r²SCAN+rVV10 predicts that the reaction Hf-O + H2 → Hf-H + H-O of one molecule with one Hf-O bond in a-HfAl2O5 (reactant state with adjacent molecule, typical Hf–O bond 2 Å, attacked Hf with 7 O, leaving O bonded to 1 Al and 2 Hf, angles to the bond 103° and 121°) (remark: a learned potential made the glass) has a distance from the attacked Hf to the leaving O of 1.99 Å, a distance from the attacked Hf to the molecule's attacking H of 3.42 Å, a distance from the molecule's attacking H to the transferred H of 0.75 Å and a distance from the leaving O to the transferred H of 2.67 Å.